Calculated properties

LDA on r²SCAN+rVV10 geometries gives a free-standing (210)-cut slab of Pbca TiO2 (brookite) containing 6 layers of metal atoms (clean slab, indexed to a 9.2 × 5.4 × 5.1 Å bulk cell) (remark: not checked against measurements; these methods wrongly put other TiO2 phases below rutile) a relative energy with respect to the bulk rutile phase (P42/mnm) of 155.0 meV per cation and an E_rel of the parent bulk (ref. bulk rutile, P42/mnm) of -31.7 meV per cation.